Calculated properties

formula	symmetry	system	functional	remark	intrinsic diffusion activation energy (equilibrium vacancies) [eV]	activation energy for diffusion with a frozen-in vacancy concentration [eV]
wolfram	No. 223	Sc diffusing by the vacancy mechanism, substitutional on the W site, paired with V_W	PBEsol on r2SCAN geometries	the same calculation in r2SCAN missed its lab check on differences between solutes	6.55	2.80